Simulation summary

pyrite-type MgSe2 (Pa-3); r2SCAN, harmonic; maximum phonon frequency (r2SCAN): 296 1/cm; ω<sub>min</sub> at cell-doubling q-points (r2SCAN, negative if imaginary): 61 1/cm; ω<sub>upper</sub>/ω<sub>lower</sub> of the lowest phonon gap (r2SCAN, 1 for no gap): 1.393